With PBE0-D3(BJ)//ωB97X-D3(BJ), we obtain for the gas-phase ion-pair formation e⁻ + Al(C5Me5) → Al⁺ + C5Me5⁻ + e⁻ (remark: not checked against measurements) a thermochemical threshold at 0 K of 8.62 eV.

With B2GP-PLYP-D3(BJ)//ωB97X-D3(BJ), we obtain for the gas-phase dissociative ionization e⁻ + AlMe3(OH2) → AlMe2(OH2) + CH3⁺ + 2 e⁻ (remark: not checked against measurements) a thermochemical threshold at 0 K of 13.37 eV.

With ωB97M-V//ωB97X-D3(BJ), we obtain for the gas-phase dissociative electron attachment e⁻ + SiH3(NEtMe) → SiH3 + NEtMe⁻ (remark: not checked against measurements) a thermochemical threshold at 0 K of 3.24 eV.

With r2SCAN-D4//ωB97X-D3(BJ), we obtain for the gas-phase dissociative electron attachment e⁻ + BiOF → BiF⁻ + O (remark: not checked against measurements) a thermochemical threshold at 0 K of 2.32 eV.